1. IrPtSi [F-43m], (110) surface, 6.0 Å film: vdW-DF (remark: doubtful: it includes the strain energy of another functional's geometry) specific surface energy 1.88 J/m²
2. CuGeAsS [R3m], (11-20) surface, 3.8 Å film: DFT-r2SCAN specific surface energy 0.49 J/m²
3. Ti2IrGe2 [P4/mnc], (100) surface, 9.6 Å film: HSE03 (remark: doubtful: it includes the strain energy of another functional's geometry) specific surface energy 1.57 J/m²
4. HfZrCSb [P-3m1], (11-20) surface, 8.5 Å film: MACE-MPA-0 (machine-learned potential) specific surface energy 1.67 J/m²
5. Ti2Al3 [I4/mmm], (100) surface, 8.3 Å film: DFT-r2SCAN specific surface energy 1.65 J/m²
6. Ta2NbWC4 [P4mm], (110) surface, 11.1 Å film: HSEsol (remark: doubtful: it includes the strain energy of another functional's geometry) specific surface energy 1.74 J/m²
7. Zr5MnSb2 [I4/mcm], (101) surface, 12.2 Å film: MS-PBEl (remark: doubtful: it includes the strain energy of another functional's geometry) specific surface energy 1.60 J/m²
8. Sr2Ni2As2N [C2/m], (010) surface, 4.0 Å film: DFT-PBEsol specific surface energy 0.99 J/m²